ScIn(PO4)2 in I-4m2 by r²SCAN => optical dielectric constant 3.40, ionic dielectric constant 6.75, optical refractive index 1.84, linear birefringence 0.101, normal-incidence reflectance below the band gap 0.088, αe 13.7 Å³ per formula unit